DFT results

crystal & space group & theory & average volume per atom [Å³ per atom] \\
\hline
Hf2VAl & P4/mmm & PBEsol & 17.8 \\